Simulation summary

[WC] CuAg2AsS4 (space group C2, #5) (remark: doubtful: it includes the strain energy of another functional's geometry): energy of mixing from Cu3AsS4 and Ag3AsS4 in the I-42m structure = -6.059 meV/atom
[DFT-r2SCAN] Cu2AgAsS4 (space group C2, #5): energy of mixing from Cu3AsS4 and Ag3AsS4 in the I-42m structure = 24.02 meV/atom